Task: estimate the DFT-r2SCAN result for SrYPd2Ga2 (space group P-3m1).
Answer: N_4d(EF) of Sr in states/(eV·Sr atom) 0.38, N_4d(EF) of Y in states/(eV·Y atom) 0.61, N_4d(EF) of Pd in states/(eV·Pd atom) 0.21, N_4s(EF) of Ga in states/(eV·Ga atom) 0.030 and N_4p(EF) of Ga in states/(eV·Ga atom) 0.91